{"formula": "hydroxylated α-Al2O3(0001), with 15.3 bridging OH per nm²", "case": "reaction O-AlMe2* + H2O → O-AlMe(OH)* + CH4 (co-reactant's ligand exchange; following O-H* + AlMe3 → O-AlMe2* + CH4; the grafted Al is bonded to one O and one OH of the surface), 1.37 nm² cell", "xc": "r2SCAN+rVV10", "d(H–C) at the TS (bond formed) [angstrom]": 1.52, "d(Al–O) at the TS (bond formed) [angstrom]": 1.93, "R(O-H) in the transition-state geometry, bond broken [angstrom]": 1.15, "R(Al-C) in the transition-state geometry, bond broken [angstrom]": 2.28, "ν_i(TS), lower bound [cm-1]": 891}